First-principles data

crystal  case  theory  remark  energy of the heaped or upright form less the flat-lying form [eV]
2-atom Co nanocluster on ML h-BN  no reaction with the surface  PBEsol  the same calculation in r2SCAN+rVV10 missed its lab check  -0.29